DFT results

Task: estimate the r2SCAN result for the Al 2p level in Zr6FeAl2 (space group P-62m) (reference: aluminium, in space group 225).
Answer: binding energy below the Fermi energy 71.24 eV, core-level shift -1.46 eV, initial-state shift -1.53 eV and final-state contribution to the core-level shift 0.07 eV

Q: What does r2SCAN give for the Ni 2p core level of delta-NiIn (space group Pm-3m) (reference: NiAl, in space group 221)?
A: The binding energy below the Fermi energy is 852.22 eV, the core-level shift is -0.58 eV, the initial-state shift is -0.59 eV and the final-state contribution to the core-level shift is 0.01 eV.